First-principles data

Calculations on orthorhombic ScY3Sb4 (space group Cmmm, #65) with r2SCAN+rVV10 yield an elastic constant C44 of 28.1 GPa, an elastic constant C55 of 70.2 GPa and an elastic constant C66 of 28.3 GPa.
Calculations on orthorhombic MoP (space group Pnma, #62) with DFT (r2SCAN) yield an elastic constant C44 of 92.4 GPa, an elastic constant C55 of 171 GPa and an elastic constant C66 of 151 GPa.